Simulation summary

MS0 predicts that CrB-type scandium monosilicide has a near-Fermi-level density of states (DOS, window half-width ≈ 0.4 eV) of 0.477 states/eV per atom.
Stillinger-Weber (force field) predicts that Zn3CdHg2S6 in P1 has a volume of 22.3 Å^3/atom.
hybrid DFT (HSE06) predicts that the neutral point defect Se(i) in Ba2ZnSe3 in Pnma (48-atom cell, from the pure elements) has a formation enthalpy of 1.44 eV.
HISS gives ordered SnS0.5Se1.5 in Cm (remark: doubtful) an effective mass of electrons of 0.54 m_e.
HISS predicts that MgIn3Sn2 in Cmmm has a near-Fermi-level density of states (DOS, window half-width ≈ 0.2 eV) of 0.384 states/eV per atom.
HSE06+D3 gives ZrSOI2 in P-1 a formation energy referenced to the P-1 phases of ZrS2I2 and ZrO2I2 of -75.95 meV atom⁻¹.
DFT (r2SCAN) gives Cr substituting for Ta in Zn3Ta2O8 in C2/c (1 in 4) (remark: doubtful) a substitution energy of 4.97 eV.
DFT (LDA) predicts that NbRh5 in Cmmm (remark: doubtful: it includes the strain energy of another functional's geometry) has an enthalpy of formation of -0.34 eV per atom.